At the RPBE level, Ni diffusing along the Rh(111)/TiN(111) CSL interface (Ti termination) (commensurate 16:13 interface supercell, rotated 13.9°, TiN strained -0.4%/-0.4%) (remark: the same calculation in r2SCAN missed its lab check; an idealized interface) shows an energy of the substitutional Ni above the most stable state of Ni there of 0.00 eV.